First-principles data

Q: What does DFT-PBEsol give for ordered Hf0.25Ti0.75N (space group No. 65) (+1% biaxial strain in the (001) plane ({110} of the parent cubic lattice))?
A: The unit-cell parameter a is 6.115 angstrom, the lattice constant b is 8.665 angstrom and the cell parameter along the c axis is 3.020 angstrom.

Q: What does rev-vdW-DF2 give for a (001)-oriented HfTa2C3 surface (space group No. 139) (20.2 Å thick film)?
A: The DOS near E_F (about ±0.2 eV) is 0.320 states/eV per atom.

Q: What does r2SCAN+D3(BJ) give for a sheet of C (carbon)?
A: The WF is 4.27 eV.

Q: What does PBE+D3(BJ) give for a neutral Ti vacancy in 1T-TiSe2 (space group P-3m1) (27-atom cell)?
A: The average outward relaxation of the first-neighbor shell around the defect is 0.003 angstrom and the maximum displacement of a host atom from its unrelaxed position is 0.042 angstrom.